DFT results

compound; symmetry; system; theory; remark; result
non-polar orthorhombic (Pbcn) HfO2 with Y on 6.25% of the cation sites and F on 3.12% of the anion sites; -; stress-free, one quasi-random Hf30Y2O62F2 cell; r2SCAN+rVV10; -; "effective coordination of Y atoms 5.9; mean bond distance of Y to its bonded neighbours 2.221 angstrom; effective coordination of Hf atoms 5.8; mean bond distance of Hf to its bonded neighbours 2.081 angstrom; effective coordination of O atoms 2.9; mean bond distance of O to its bonded neighbours 2.084 angstrom"
gaseous ZrCl3(OAc); -; name: (acetato)trichlorozirconium; ωB97M-V//ωB97X-D3(BJ); -; "cation energy change on optimisation from the neutral molecule's geometry -1.02 eV; E(anion, optimized) − E(anion, neutral geometry) -0.48 eV"
SiCl₃OH* → SiCl₂OH* + Cl* on the Si-terminated Mo₃Si(110) surface; -; -; harmonic transition-state theory on r2SCAN+rVV10//rev-vdW-DF2; "the same calculation in rev-vdW-DF2 missed its lab check on barriers; DFT didn't follow the whole path"; "log₁₀ of the forward rate constant k_f (s⁻¹) at 200 °C 9.0; log₁₀ of the forward rate constant k_f (s⁻¹) at 300 °C 9.5; log₁₀ of the forward rate constant k_f (s⁻¹) at 400 °C 9.9; log₁₀(k_−1/s⁻¹), reverse step, per site with θ = 1 for each reacting adsorbate, T = 300 °C 3.2; log₁₀ of the surface reaction probability per collision from the gas phase at 300 °C -2.2"
Y-substituted wurtzite Al₀.₇₅Sc₀.₂₅N (8.33% cation-site substitution); -; (0001) layer under equibiaxial strain of -3%, one Al₃₂Sc₁₂Y₄N₄₈ special quasi-random cell, domain-wall-free polarity inversion through the h-BN-like layered structure; r2SCAN+rVV10; -; "volume per cation site at the transition state 21.07 Å3; transition-state c/a ratio 1.506; theoretical band gap (at the transition state) 2.16 eV"
α-cristobalite SiO2(101) with 4.9 Si-CH3 per nm²; -; "band of the rock of CH3 bonded to Si (mixed with the motion of the slab's own bonds; 16 modes per cell), cell covering 1.6 square nanometres"; r2SCAN+rVV10; "not checked against measurements; less sure, as it couples to atoms that were held"; infrared band strength per cell for out-of-plane polarisation 170 km/mol
pseudomorphic Co on graphene; -; 1 ML coverage; r2SCAN+rVV10; -; "work function 4.68 eV; shortest interfacial bond length to substrate C 3.40 angstrom; atoms-in-molecules (AIM) charge per atom of the first layer 0.01 e; top-layer spin magnetic moment per atom (Hirshfeld, absolute value) 1.94 Bohr magnetons; d-band center of the top layer relative to the Fermi level -1.55 eV"
vacant O site near the boundary between non-crystalline SiO₂ and non-crystalline InGaZnO₄ (model 2); -; 2.1 Å into the a-InGaZnO₄ from interface 2; TASK; "one site in one model; one charge is only metastable; the glass itself may hold the carrier; a lower structure may be missing; the same calculation in HSE06 missed its lab check"; +2/0 CTL referenced to the VBM of amorphous InGaZnO₄ 2.71 eV
bond scission CH₃OH(a) → CH₂OH(a) + H(a) on Ru(0001) with an ethylbenzene adlayer of 1.3 molecules/nm²; -; 1.59 nm² cell, PhEt: ethylbenzene; harmonic transition-state theory on r2SCAN+rVV10//rev-vdW-DF2; "the same calculation in rev-vdW-DF2 missed its lab check on clean surfaces' barriers; any barrier to entering the layer is left out"; log10 γ (reaction probability per gas-phase collision with the surface, no blocking by the layer, 300 °C) -3.0
Ni_6 on single-layer WSe₂; -; most favorable lying-down configuration; r2SCAN+rVV10; the flat form isn't level; "d_min(Ni-Ni) in the cluster 2.24 angstrom; closest contact with a surface Se atom 2.20 angstrom; sum of the Bader charges of the cluster atoms 0.65 e; cluster-projected net spin moment, Hirshfeld scheme 2.0 Bohr magnetons; energy to detach the cluster from the support with its shape held frozen (positive if bound) 4.47 eV"
C; Fd-3m; N on C's site, charge +1, no free-carrier scattering; r2SCAN + T-matrix and Boltzmann transport; this method missed its lab check on dopants that give free carriers; "defect density required to reduce the lattice thermal conductivity by 10% at 300 K 3e+19 cm^-3; defect density required to reduce the lattice thermal conductivity by 50% at 300 K 8.5e+20 cm^-3"
pristine MgO (100) facet; -; "surface O atom (bonded to H and 5 Mg; donating an H bond to F; 0.1 Å above the adsorbate-free surface's top heavy atom) beside reacted HF (split into F (on Mg) and H (on O)), adsorbate coverage of 0.71 per nm²"; HSE06 ΔSCF on r2SCAN+rVV10 geometries; "its lab check passed, but had no case like this; other products may be lower"; "O 1s XPS peak position on a binding-energy scale zeroed at the adsorbate-free surface's vacuum level and calibrated with one measured line 535.56 eV; O 1s binding energy shift relative to the substrate peak 1.86 eV"
beta-Si3N4; P63/m; P on N's site, on the N site with 3 Si neighbours at a mean 1.74 Å, net spin 0 μB at charge 0 and 1 μB at charge -1; r²SCAN; one charge is never the lowest (negative U); "mass-weighted displacement ΔQ between charge states 0 and -1 2.34 amu^½ Å; largest shift in atomic position between the relaxed 0 and -1 charge states 0.26 angstrom"
gaseous Si(iBu)Cl3; -; name: trichloro(isobutyl)silane; r2SCAN-D4//ωB97X-D3(BJ); not checked against measurements; "first vertical ionization energy 10.16 eV; adiabatic ionisation energy 9.52 eV; anion vertical detachment energy 2.55 eV"
SiHOCH(CH₃)₂ adsorbate on (021)-oriented C49 TiSi₂ terminated by its Si plane (lattice constants a < c < b); -; -; rev-vdW-DF2; the surface itself rearranges; "d(O_ads–Ti_surf), shortest 2.18 angstrom; shortest bond from adsorbate Si to surface Si 2.37 angstrom; d(Si_ads–Ti_surf), shortest 2.59 angstrom; d(C–C) in the adsorbate 1.52 angstrom; length of the C–O bond in the adsorbed state 1.48 angstrom; length of the O–Si bond in the adsorbed state 1.73 angstrom"
undercoordinated C site (three Si neighbors, one dangling bond) to which H has been added near the boundary between SiO₂ and the polar planes of 4H-SiC; -; at a depth of 1.0 Å in 4H-SiC, measured from interface 2 between its C face (0001̄) and SiO₂; r²SCAN; "one site in one model; this method missed its lab check"; "C–H bond length in charge state 0 1.097 angstrom; carbon–hydrogen harmonic stretching wavenumber, charge state 0 3039 cm⁻¹; anharmonic C-H stretch wavenumber, charge state 0 2923 cm⁻¹; harmonic C-D stretch wavenumber at charge state 0 2232 cm⁻¹; anharmonic C-D stretching frequency, charge state 0 2168 cm⁻¹"
gaseous 1,2,4,5-C6H2F4; -; name: 1,2,4,5-tetrafluorobenzene; PBE0-D3(BJ)//ωB97X-D3(BJ); -; "first vertical ionization energy 9.42 eV; adiabatic ionisation energy 9.05 eV"
the gas-phase dissociative ionization e⁻ + Si(SH)2 → Si(SH) + SH⁺ + 2 e⁻; -; -; ωB97M-V//ωB97X-D3(BJ); not checked against measurements; thermochemical threshold E_th(0 K) 14.00 eV
gaseous Sn(O)Me2⁻; -; doublet, anion of: dimethyloxotin; ωB97X-D3(BJ); -; "internuclear separation R(Sn–O) 1.896 angstrom; Sn(center)–C(ligand) distance 2.210 angstrom; C–Sn–C angle 99 degrees; bond angle ∠(C–Sn–O) 111 degrees"
clean Si(001)-2×1, with one P atom in the nearest like top site that isn't bonded to the site; -; reaction Si2H6(g) → Si2H5* + H* (dissociative adsorption) at the two atoms of one dimer (bare Si and bare Si), 2.36 nm² cell; RPBE//r2SCAN+rVV10; not checked against measurements; "adsorption energy prior to reaction, negative for binding 0.12 eV; E(product) − E(separated reactants) -1.68 eV"
a-InGaZnO₄ (6.9 OH/nm²); -; "Ga atom (in C2H6Ga; bonded to 2 C, and to 2 O of the surface) of reacted GaMe3 (split into C2H6Ga (on O) and CH3 (on Ga)), adsorbate coverage of 0.86 per nm²"; r2SCAN ΔSCF on r2SCAN+rVV10 geometries; "its lab check passed, but had no case like this; one small patch, and a learned potential made the glass; the surface is metastable, as it has a lower form; its calibration, in a metal, may not carry over; other products may be lower"; Ga 2p3/2 XPS peak position on a binding-energy scale zeroed at the adsorbate-free surface's vacuum level and calibrated with one measured line 1121.77 eV
the gas-phase dissociative electron attachment e⁻ + SI2 → SI⁻ + I; -; -; ωB97M-V//ωB97X-D3(BJ); not checked against measurements; thermochemical threshold E_th(0 K) -1.03 eV
CHCHCCO/Cu(111) adsorption system; -; -; r2SCAN+rVV10//rev-vdW-DF2; the same calculation in rev-vdW-DF2 missed its lab check; formation energy w.r.t. CH₄(g) + H₂O(g) + H₂(g) 6.98 eV
the gas-phase reaction Ta(NtBu)(NMe2)3 + HF → Ta(NtBu)F(NMe2)2 + HNMe2; -; -; CCSD(T)//PBE0-D3(BJ); "not checked against measurements; the reactants first form a complex; the barrier from the reactants' complex may be much higher"; ΔH^‡ at 298 K for one step, referenced to isolated reactants -27.8 kJ mol⁻¹
otherwise Cl-covered Si(001)-2×1; -; reaction PH2C(CH3)3(g) → PHC(CH3)3* + H* (dissociative adsorption) at the two atoms of one dimer (bare Si and bare Si), 2.36 nm² cell; r2SCAN+rVV10; -; "interatomic distance of the newly created P-Si bond in the reaction product 2.27 angstrom; interatomic distance of the newly created H-Si bond in the reaction product 1.49 angstrom"
hydroxylated α-Al₂O₃(0001) surface with 15.3 bridging OH groups per nm²; -; "band of the Si-O stretch of O bonded to two Al and Si (mixed with the skeletal bend at Si bonded to three C and O; one mode per cell) at the reacting site after the step O-H* + SiMe3(NMe2) → O-SiMe3* + HNMe2, cell covering 1.4 square nanometres"; rev-vdW-DF2; the product may have lower forms; average length of the stretching bonds 1.675 angstrom
gas-phase negative ion formation via e⁻ + FeCl₂(CO)₃ → FeCl(CO)₃⁻ + Cl; -; -; B2GP-PLYP-D3(BJ)//ωB97X-D3(BJ); "not checked against measurements; a ground state's spin is unsure; spin-contaminated"; thermochemical threshold E_th(0 K) 0.14 eV
amorphous In2O3; -; "O atom (bonded to 3 In; 3.48 Å from the defect) at interstitial H (charge +1; as a hydroxyl; nearest metals In at 2.7 Å, In at 2.7 Å, In at 2.8 Å, In at 3.1 Å and In at 3.3 Å)"; HSE06 on r2SCAN geometries; "such values missed their lab check; a learned potential made the glass; includes a lasting rearrangement of the glass"; oxygen-17 quadrupolar coupling C_Q 4.04 MHz
amorphous ternary oxide containing indium and gallium in a mole ratio of 2 to 1; -; "In atom (neighbours O at 2.11, 2.15, 2.18, 2.20 and 2.21 Å; nearest metal In at 3.13 Å; 2.14 Å from the defect) at an O vacancy (charge +1; the missing O was bonded to 3 In and 1 Ga; nearest metals In at 1.9 Å, In at 2.1 Å, Ga at 2.2 Å, In at 2.7 Å and Ga at 3.3 Å)"; HSE06 on r2SCAN geometries; "a learned potential made the glass; this form is never the stable one in HSE06"; "s-projected atomic spin population (PAW sphere) 0.032 electrons; l = 1 projected spin population in the atom's PAW augmentation sphere 0.031 electrons; d-orbital spin population in the atom's PAW sphere 0.014 electrons"
transgranular (lattice) diffusion of S in fcc Rh; -; -; RPBE; the same calculation in r2SCAN missed its lab check; "activation energy for migration of the S–vacancy pair on Rh sites 0.96 eV; migration barrier of the S interstitial or interstitialcy 1.74 eV"
180° domain wall on (100) in polar orthorhombic (Pca21) HfO₂; -; tetragonal pattern unchanged, polar layers kept in register, -2% biaxial strain in the plane normal to the polar axis; GGA-PBEsol; not checked against measurements; "domain-wall energy 281.3 mJ/m²; E_m of the whole wall for one step, with O retained in its cation tetrahedron 91.7 mJ/m²; change of P across the DW, with O remaining inside its cation tetrahedron 120.9 μC cm⁻²"
brookite TiO2 with 2 Pb for Ti and 2 O vacancies in 8 formula units; -; most stable configuration found, fully relaxed cell; r2SCAN+rVV10; "this method missed its lab check; the rutile cell is probably only metastable; the rutile cell is partly reconstructed; the brookite cell is probably only metastable; the brookite cell is partly reconstructed; these methods wrongly put other TiO2 phases below rutile; the brookite cell's phonons weren't tested"; total energy with respect to the rutile phase -85.4 meV per formula unit
an O vacancy holding one H in amorphous In-Ga-Zn oxide (In:Ga:Zn = 2:1:1); -; -; HISS; "a learned potential made the glass; not checked against measurements"; "site-to-site variation (standard deviation) of the reaction energy per H, vacancy (q = 0) filled from H₂ gas to give the filled vacancy (q = +1), Fermi level at CBM 0.39 eV; site-to-site variation (standard deviation) of the reaction energy per H, vacancy (q = +2) filled from H₂ gas to give the filled vacancy (q = +1), Fermi level at CBM 0.43 eV"